* amorphous InGaZnO4 cooled from the melt at 270 K/ps, O atom (bonded to 2 Ga and 1 Zn; 2.59 Å from the defect) at interstitial H (charge +1; as a hydroxyl; nearest metals Ga at 2.6 Å, Zn at 2.7 Å, In at 2.7 Å, In at 3.0 Å and In at 3.0 Å): HSE06 on r2SCAN geometries (remark: such values missed their lab check; a learned potential made the glass; includes a lasting rearrangement of the glass) ¹⁷O QCC (C_Q) 5.14 MHz
* a-InGaZnO (In:Ga:Zn = 4:2:3), O atom (bonded to 1 In, 1 Ga and 1 Zn; 2.74 Å from the defect) at interstitial H (charge -1; as a hydroxyl; nearest metals Zn at 2.6 Å, In at 2.6 Å, In at 2.7 Å, Ga at 2.8 Å and Ga at 3.1 Å): r²SCAN (remark: such values missed their lab check; a learned potential made the glass; it may ionize in a larger cell; metals trap two of the electrons, and in HSE06 such forms are almost never as stable as charge +1) ¹⁷O QCC (C_Q) 3.17 MHz, quadrupolar asymmetry 0.40